Within r2SCAN, Zr2CTl (P63/mmc) (on the lattice of Zr2CSn) is found to have a mean density of states in a window of roughly ±0.2 eV centred on EF of 0.283 states/eV per atom, a Hill-averaged shear modulus GH of 88.67 GPa, a polycrystalline Young's modulus (Hill) of 220.6 GPa, a C11 of 276.6 GPa, a C12 of 80.20 GPa and a C13 of 79.25 GPa.
Au₂CuSn (C2/m) (at 0.5 GPa) was studied in PBE+SOC, where its mean density of states in a window of roughly ±0.2 eV centred on EF equals 0.278 states/eV per atom and its average Fermi velocity equals 8.858 10⁵ m/s.
KSbO₂S (P4mm) (+6.75% shear strain between [001] and [110]) was studied in r2SCAN+D3(BJ) (remark: doubtful), where its mean density of states in a window of roughly ±0.2 eV centred on EF equals 0.216 states/eV per atom.
Tl₂Al₅ (C2/m) was studied in PBEsol, where its mean density of states in a window of roughly ±0.2 eV centred on EF equals 0.388 states/eV per atom.
Cu₃Sn (P6̄m2) (on the lattice of Au3Sn) was studied in r2SCAN, where its mean density of states in a window of roughly ±0.2 eV centred on EF equals 0.348 states/eV per atom and its average Fermi velocity equals 10.19 10⁵ m/s.
Within PBEsol, Sr2AgAuSb2 (P-6m2) (remark: doubtful) is found to have a mean density of states in a window of roughly ±0.2 eV centred on EF of 0.049 states/eV per atom.
Within r2SCAN, LiAgCuTe2 (C2/m) is found to have a mean density of states in a window of roughly ±0.2 eV centred on EF of 0.336 states/eV per atom.
TaNb₂N₃ (Amm2) (+4.5% uniaxial strain along [010], other dimensions held) was studied in PBEsol, where its mean density of states in a window of roughly ±0.2 eV centred on EF equals 0.079 states/eV per atom, its energy relative to the unstrained structure equals 37.51 meV atom⁻¹ and its axial stress under uniaxial loading (tensile positive) equals 24.33 GPa.
Within PBE, ZrS₂ (Fm3̄m) (remark: doubtful) is found to have a mean density of states in a window of roughly ±0.2 eV centred on EF of 0.131 states/eV per atom.
La₂RuAlO₆ (P4/mmm) (at 12 GPa) was studied in LDA, where its mean density of states in a window of roughly ±0.2 eV centred on EF equals 0.267 states/eV per atom.
PtNi₃Ge₂Si₂ (Pm) (+4.5% biaxial strain in the (001) plane) was studied in PBEsol, where its mean density of states in a window of roughly ±0.2 eV centred on EF equals 0.288 states/eV per atom, its energy relative to the unstrained structure equals 36.76 meV atom⁻¹ and its half-trace of the in-plane stress tensor (compression negative) equals 9.172 GPa.
Within PBEsol, a 2D sheet of ReSSe is found to have a mean density of states in a window of roughly ±0.2 eV centred on EF of 0.535 states/eV per atom.
Within LDA, Y₃TiO₆ (P6̄2m) (+0.75% biaxial strain in the (0001) plane) is found to have a mean density of states in a window of roughly ±0.2 eV centred on EF of 0.467 states/eV per atom, a degree of spin polarisation around EF of 64.92 % and a largest on-site spin moment of 0.638 μ_B.
Within rSCAN, NiAg2 (Immm) (on the lattice of NiCu2) is found to have a mean density of states in a window of roughly ±0.2 eV centred on EF of 0.350 states/eV per atom and an average Fermi velocity of 7.572 10⁵ m/s.
Within r2SCAN, ordered In₀.₅Ga₀.₅ (Pm3̄m) is found to have a mean density of states in a window of roughly ±0.2 eV centred on EF of 0.398 states/eV per atom.
ZrSnS₄ (Cmmm) was studied in WC, where its mean density of states in a window of roughly ±0.2 eV centred on EF equals 0.088 states/eV per atom.
Within PBE, PbSiGe₂ (P3m1) is found to have a mean density of states in a window of roughly ±0.2 eV centred on EF of 0.151 states/eV per atom.
Ni₃Hg₂Ga (P4/mmm) (-0.75% uniaxial strain along [110]) was studied in LDA, where its mean density of states in a window of roughly ±0.2 eV centred on EF equals 0.566 states/eV per atom.
Within LDA, NaBiTe₂ (P4/mmm) is found to have a mean density of states in a window of roughly ±0.2 eV centred on EF of 0.257 states/eV per atom.
Within WC, ZrTaC₂ (R3̄m) is found to have a mean density of states in a window of roughly ±0.2 eV centred on EF of 0.286 states/eV per atom and an average Fermi velocity of 7.174 10⁵ m/s.
Within PBEsol, WMoC (P3m1) is found to have a mean density of states in a window of roughly ±0.2 eV centred on EF of 0.463 states/eV per atom and an average Fermi velocity of 6.595 10⁵ m/s.
Within PBEsol, KLaRu2O6 (P4/mmm) (-3% biaxial strain in the (100) plane) is found to have a mean density of states in a window of roughly ±0.2 eV centred on EF of 0.543 states/eV per atom, a largest on-site spin moment of 0.000 μ_B, an energy relative to the unstrained structure of 29.70 meV atom⁻¹ and a half-trace of the in-plane stress tensor (compression negative) of -14.65 GPa.
MoReS₆ (P4/m) (at 2 GPa) was studied in r2SCAN+SOC, where its mean density of states in a window of roughly ±0.2 eV centred on EF equals 0.331 states/eV per atom.
YMo₄N₅ (P4/mmm) (+1.5% uniaxial strain along [001]) was studied in PBEsol, where its mean density of states in a window of roughly ±0.2 eV centred on EF equals 0.735 states/eV per atom, its energy relative to the unstrained structure equals 2.413 meV atom⁻¹ and its axial stress under uniaxial loading (tensile positive) equals 3.234 GPa.